Computed values

Be3 Cd1 S3 Se1 (Pmm2) by r²SCAN (remark: without LO-TO splitting) -> top optical phonon 613 cm-1
CdHg3ZnS5 (R3m) by PET-OMat-S (machine-learned potential) (remark: without LO-TO splitting) -> top optical phonon 301 cm-1
As3 B1 Ga2 (P3m1) by PET-OMAD-S (machine-learned potential) (remark: without LO-TO splitting) -> top optical phonon 621 cm-1
Ag1 Ba1 Ge1 Na1 Se4 (I$\bar{4}$) by r²SCAN (remark: without LO-TO splitting) -> top optical phonon 272 cm-1
FeB$_{2}$ (iron diboride) (Pnma), pressurized to 20 GPa by r²SCAN (remark: without LO-TO splitting) -> top optical phonon 1005 cm-1
Nb3Au2 (I4/mmm), -1.5% uniaxial strain along [100] by r²SCAN (remark: without LO-TO splitting) -> top optical phonon 247 cm-1
Nb1 S8 Sn3 (P$\bar{3}$m1), pressurized to 0.5 GPa by rVV10 (remark: without LO-TO splitting) -> top optical phonon 324 cm-1
C1 Pb1 Si4 (Imm2), uniaxial strain ε = -3.6% along [010] by HSE06 (remark: without LO-TO splitting) -> top optical phonon 657 cm-1
Sc2ZnAl (P4/mmm), +3% biaxial strain in the (110) plane, other dimensions held by HSE06 (remark: without LO-TO splitting) -> top optical phonon 257 cm-1
As2 Ba1 Ti1 (P6$_{3}$/mmc), (0001) biaxial strain, ε$_{∥}$ = +3.6%, ε$_{⊥}$ = 0 by HISS (remark: without LO-TO splitting) -> top optical phonon 261 cm-1
HfZrSnS6 (Cm), +2% biaxial strain in the (001) plane by PET-MAD-S 1.6+D3(BJ) (machine-learned potential) (remark: without LO-TO splitting) -> top optical phonon 332 cm-1
Bi1 In1 O2 Y6 (Fm$\bar{3}$m), uniaxial strain ε = +0.5% along [110] by HSE06 (remark: without LO-TO splitting) -> top optical phonon 361 cm-1
Cr1 Mo2 Nb1 O6 (R3), fixed VMo$_{2}$CrO$_{6}$ cell by r²SCAN (remark: doubtful; without LO-TO splitting) -> top optical phonon 748 cm-1
Hg3 Mg2 Se3 Te2 (R3m), (0001) biaxial strain, ε$_{∥}$ = +3%, ε$_{⊥}$ = 0 by r²SCAN (remark: without LO-TO splitting) -> top optical phonon 289 cm-1
Ca1 P4 Pd2 (I4/mmm), fixed BaPd$_{2}$P$_{4}$ cell by r²SCAN (remark: without LO-TO splitting) -> top optical phonon 493 cm-1
Al3 Mo2 Ni1 (R$\bar{3}$m) by PBEsol (remark: without LO-TO splitting) -> top optical phonon 591 cm-1